DFT results

When Ba2Bi2O5 [No. 14] (+0.75% uniaxial strain along [010]) is calculated with HSE, the theoretical band gap is 2.91 eV. When TiAuNiGa [No. 216] is calculated with HSE, the theoretical band gap is 0.00 eV. When Sc2BiSb [P63/mmc] is calculated with HSE, the theoretical band gap is 0.00 eV. We ran r2SCAN+rVV10+SOC on C22H12Te4 [No. 2] and found that its theoretical band gap is 0.94 eV. We ran QSGW on rocksalt YN (+1.5% uniaxial strain along [001]) and found that its theoretical band gap is 1.37 eV. When unstrained YN (Fm-3m) is measured, the band gap is 1.5 eV. When WMo2O8 [No. 164] (+2% biaxial strain in the (001) plane) is calculated with HSE, the theoretical band gap is 0.00 eV. We ran r²SCAN on antiperovskite Ba3SnO [No. 221] (-1.5% uniaxial strain along [001]) and found that its theoretical band gap is 0.00 eV. We ran GGA-PBEsol on tetragonal BaTiO3 (+1.8% shear strain between [100] and [001]) and found that its theoretical band gap is 1.96 eV. When unstrained BaTiO3 (tetragonal, P4mm) is measured, the band gap is 3.3 eV.